Computed values

Task: estimate the GGA-PBE result for FeWSn2 (space group P21).
Answer: shortest W nearest-neighbour distance 2.750 Å and longest W bond length in the first coordination shell 3.079 Å

Q: What does GGA-PBEsol give for MoNbW2Ge2Si6 (space group Pm)?
A: The shortest W nearest-neighbour distance is 2.603 Å and the longest W bond length in the first coordination shell is 2.731 Å.

Task: estimate the PBE+D3(BJ) result for WMoS2Se2 (space group Cm).
Answer: shortest W nearest-neighbour distance 2.394 Å and longest W bond length in the first coordination shell 2.533 Å

Task: estimate the GGA-PBE result for MoWCa2O8 (space group C2).
Answer: shortest W nearest-neighbour distance 1.810 Å and longest W bond length in the first coordination shell 1.891 Å

Task: estimate the GGA-PBE result for tetragonal WO3 (space group P4/nmm) (under biaxial strain of -1% in the (110) plane) (remark: doubtful).
Answer: shortest W nearest-neighbour distance 1.753 Å

Task: estimate the PBE+D3(BJ) result for W2S3Se (space group Cm).
Answer: shortest W nearest-neighbour distance 2.403 Å and longest W bond length in the first coordination shell 2.532 Å

Task: estimate the PBE+D3(BJ) result for W4SeS7 (space group Cm).
Answer: shortest W nearest-neighbour distance 2.401 Å and longest W bond length in the first coordination shell 2.531 Å

Task: estimate the r2SCAN meta-GGA result for W2GaCuO8 (space group C2/c).
Answer: shortest W nearest-neighbour distance 1.811 Å and longest W bond length in the first coordination shell 2.183 Å

Q: What does GGA-PBEsol give for MoWGe2Si2 (space group Cm)?
A: The shortest W nearest-neighbour distance is 2.588 Å and the longest W bond length in the first coordination shell is 2.716 Å.

Task: estimate the r2SCAN meta-GGA result for MoWN (space group P2/m).
Answer: shortest W nearest-neighbour distance 2.140 Å and longest W bond length in the first coordination shell 2.153 Å

Task: estimate the PBE+D3(BJ) result for WMo3S8 (space group Cm).
Answer: shortest W nearest-neighbour distance 2.399 Å and longest W bond length in the first coordination shell 2.405 Å

Q: What does PBE+D3(BJ) give for NbWN2Cl2 (space group Cm)?
A: The shortest W nearest-neighbour distance is 1.980 Å and the longest W bond length in the first coordination shell is 1.989 Å.

Q: What does GGA-PBEsol give for W3MoSi8 (space group C2/m)?
A: The shortest W nearest-neighbour distance is 2.607 Å and the longest W bond length in the first coordination shell is 2.619 Å.

Q: What does r2SCAN+D3(BJ) give for Mo3WSTe7 (space group Pm)?
A: The shortest W nearest-neighbour distance is 2.577 Å and the longest W bond length in the first coordination shell is 2.951 Å.

Q: What does GGA-PBE give for a 2D sheet of MoWO6 (biaxial in-plane strain ε = -2.4%) (remark: doubtful)?
A: The shortest W nearest-neighbour distance is 1.692 Å.

Task: estimate the PBE+D3(BJ) result for WMo3S4Se4 (space group Cm).
Answer: shortest W nearest-neighbour distance 2.394 Å and longest W bond length in the first coordination shell 2.528 Å

Q: What does GGA-PBEsol give for WGeSi2O8 (space group C2/m)?
A: The shortest W nearest-neighbour distance is 1.964 Å and the longest W bond length in the first coordination shell is 1.975 Å.